First-principles data

MgCd3S3Se [#69] by MACE-MPA-0 (machine-learned potential) → formation energy from the elements -0.70 eV per atom